Computed values

## initially bare Al(111), after adsorbing 7.3 N per nm², reaction NH3(g) → N(surface) + 3/2 H2(g), 0.83 nm² cell
rev-vdW-DF2//r2SCAN+rVV10 results
remark: r2SCAN+rVV10 missed its lab check; a rebuilt layer, which a real surface needn't reach
mean ΔE_rxn from zero up to this coverage: -0.80 eV